Simulation summary

* rhombohedral AlInO₃ (space group R32, no. 155), -0.5% biaxial strain parallel to (0001): HSE06@PBE calculated VBM–CBM gap 4.26 eV